Calculated properties

| formula | case | method | remark | C_Q(¹⁷O) [MHz] |
|---|---|---|---|---|
| amorphous InGaZnO4 | O atom (bonded to 1 In, 1 Ga and 2 Zn at 1.84 to 2.33 Å), defect-free, quenched sample 2 | LAK on r2SCAN geometries | such values missed their lab check; a learned potential made the glass | -2.64 |